rhombohedral In₄Al₄NAs₇ in R3m
functional: PET-OMat-S (machine-learned potential)
V/N: 24.7 Å³ per atom

monoclinic SrSe₄ in C2/c
functional: PBEsol
V/N: 25.3 Å³ per atom